When a neutral titanium-site vacancy (V(Ti)) in N1 Ti3 Zr1 [Pm-3m, no. 221] (40-atom cell, from the pure elements) is calculated with PBEsol (remark: doubtful), the formation energy is 3.59 eV.
When a neutral arsenic-site vacancy (V(As)) in As1 Cs1 P2 Zn4 [P4/mmm, no. 123] (32-atom cell, from the pure elements) is calculated with PET-OMat-S (machine-learned potential), the formation energy is 1.64 eV.
We ran PBEsol+D3 on a neutral Mg-on-Sn antisite (site 1 of 2) in MgSn2ZnO4 [Pm] (32-atom cell, from the pure elements) (remark: doubtful: it includes the strain energy of another functional's geometry) and found that its formation energy is -2.08 eV.
We ran vdW-DF3-opt1 on a neutral Sb-on-P antisite (site 2 of 3) in Ga6P3As2Sb [Pmm2] (24-atom cell, from the pure elements) (remark: doubtful: it includes the strain energy of another functional's geometry) and found that its formation energy is 0.75 eV.
We ran r2SCAN+SOC on a neutral carbon-site vacancy (V(C)) (site 1 of 2) in C3 Hf8 N3 [P-1, no. 2] (28-atom cell, from the pure elements) (remark: doubtful: it includes the strain energy of another functional's geometry) and found that its formation energy is 1.96 eV.
We ran PET-MAD-S 1.6 (machine-learned potential) on a neutral yttrium interstitial (Yᵢ) in Al1 Y2 Zn1 [Amm2, no. 38] (24-atom cell, from the pure elements) and found that its formation energy is 2.40 eV.
We ran PBEsol on a neutral Ti vacancy (next to 5 Nb and 5 Ti) in Ti3Nb2 [I4/mmm] (25-atom cell, Nb-rich) and found that its formation energy is 1.69 eV.
When a neutral silicon interstitial (Siᵢ) in La3 Pt2 Si4 [C2/m, no. 12] (27-atom cell, from the pure elements) is calculated with AM05 (remark: doubtful: it includes the strain energy of another functional's geometry), the formation energy is 0.88 eV.
When a neutral Ta-on-Cr antisite in TaMo2CrN2 [P4mm] (24-atom cell, from the pure elements) is calculated with PBEsol, the formation energy is -1.76 eV.
When a neutral carbon-site vacancy (V(C)) (site 3 of 3) in C2 O1 Ti3 [C2/m, no. 12] (36-atom cell, from the pure elements) is calculated with PBEsol, the formation energy is 1.74 eV.
We ran LDA on a neutral tellurium antisite on the selenium site (Te(Se)) (next to 4 Zn) in Hg2 Se2 Te5 Zn5 [P1, no. 1] (28-atom cell, from the pure elements) (remark: doubtful: it includes the strain energy of another functional's geometry) and found that its formation energy is 0.40 eV.
When a neutral N vacancy in Sc7Ga3N2 [Cmmm] (24-atom cell, from the pure elements) is calculated with SevenNet-0 (machine-learned potential) (remark: doubtful: it relaxed to a cell whose proportions differ from the given one's by over 8%), the formation energy is 4.91 eV.
When a neutral oxygen-site vacancy (V(O)) (1-fold site) in Fe1 K1 Mo2 O8 [P-3m1, no. 164] (36-atom cell, from the pure elements) is calculated with r2SCAN+rVV10, the formation energy is 4.55 eV.
We ran PBEsol on a neutral fluorine interstitial (Fᵢ) in F6 Fe1 Tl1 [R-3, no. 148] (32-atom cell, from the pure elements) and found that its formation energy is -0.17 eV.
When a neutral selenium-site vacancy (V(Se)) in Pb6 S3 Se2 Te1 [P-3m1, no. 164] (36-atom cell, from the pure elements) is calculated with r2SCAN+rVV10, the formation energy is 2.53 eV.
When a neutral tellurium-site vacancy (V(Te)) (6-fold site) in Bi2 Sb2 Se3 Te3 [C2/m, no. 12] (30-atom cell, from the pure elements) is calculated with r2SCAN+rVV10 (remark: doubtful: it includes the strain energy of another functional's geometry), the formation energy is 2.17 eV.